Simulation summary

Calculations on Pb$_5$SnSe$_4$S$_2$ (P2/m) with r²SCAN yield an E$_{mix}$ (ref. Pb$_5$SnS$_6$ and Pb$_5$SnSe$_6$, both P2/m) of 9.836 meV atom⁻¹.